Calculated properties

Task: estimate the PBEsol result for a (10-10)-oriented surface of delta′-niobium nitride (space group P63/mmc, #194) (5.1 Å film).
Answer: surface energy per unit area 2.49 J/m²

Task: estimate the PBE result for the (001) surface of B19 TiPd (space group Pmma) (9.8 Å film).
Answer: surface energy per unit area 1.71 J/m²

Task: estimate the PBE result for a (010)-oriented surface of chalcostibite copper antimony disulfide (5.7 Å film).
Answer: surface energy per unit area 0.27 J/m²

Q: What does PBEsol give for a (001)-oriented surface of CaMgSi (calcium magnesium silicide) (space group Pnma, #62) (16.5 Å film)?
A: The surface energy per unit area is 0.96 J/m².

Q: What does RPBE give for a (110)-oriented surface of chalcopyrite SnBeAs2 (space group I-42d, #122) (7.9 Å film) (remark: doubtful: it includes the strain energy of another functional's geometry)?
A: The surface energy per unit area is 0.68 J/m².

Q: What does SevenNet-0 (machine-learned potential) give for a (110)-oriented surface of NiCoB (space group Fmmm, #69) (7.1 Å film)?
A: The surface energy per unit area is 2.15 J/m².

Task: estimate the PBEsol result for a (0001)-oriented surface of alpha-gallium oxide (space group R-3c, #167) (9.0 Å film).
Answer: surface energy per unit area 1.11 J/m²

Q: What does PBE give for the (111) surface of L12 TiCo3 (space group Pm-3m) (8.2 Å film) (remark: doubtful: it includes the strain energy of another functional's geometry)?
A: The surface energy per unit area is 2.26 J/m².